DFT results

gas-phase oxidative-addition pathway from NiCl$_{2}$ + HCl to NiHCl$_{3}$; PBE0-D3(BJ) on a saddle from the learned potential OrbMol-v2 (remark: not checked against measurements; DFT didn't confirm this saddle); transition-state electronic energy relative to the separated reactants (triplet path): 201.9 kJ/mol
clean Cu(111) surface, acetic acid adsorbed, 0.88 nm² periodic slab, gas held at 10 Pa; transition-state theory on optB88-vdW//r2SCAN+rVV10 (remark: not checked against measurements); common logarithm of the fraction of sites occupied by the intact molecule at equilibrium at 250 °C, disregarding reactions: -7.3
clean Mo(110) surface, H2O adsorbed on a full inhibitor layer of ethanol (bound by EtOH → C2H5O* + ½ H2; 5.9 per nm²), lateral cell area: 1.54 nm²; transition-state theory on r2SCAN+rVV10 (remark: this method missed its lab check on layers' densities and losses; includes a rearrangement of the surface; the reference surface relaxed to a lower form); activation energy of non-dissociative desorption at 250 °C (Arrhenius): 0.58 eV; log10 of the attempt frequency for molecular desorption in s⁻¹ at 250 °C: 16.9; log10(k$_{des}$/s⁻¹) for molecular desorption at 150 °C: 10.0; log10(k$_{des}$/s⁻¹) for molecular desorption at 250 °C: 11.3; log10(k$_{des}$/s⁻¹) for molecular desorption at 350 °C: 12.2; log10(k$_{des}$/s⁻¹) for molecular desorption at 450 °C: 12.8
nitrogen incorporated in place of oxygen in an amorphous oxide of In, Ga and Zn in the atomic ratio 3:1:2, at the oxygen site whose three bonds to indium measured 2.03, 2.05 and 2.08 Å before defect formation; r2SCAN (remark: a learned potential made the glass; not checked against measurements, and a related check on crystals missed; a single hole may be bound too weakly; one site in one model; in a larger cell the conduction band may take its electrons; the holes would rather be in the valence band); effective U parameter (correlation energy): 1.60 eV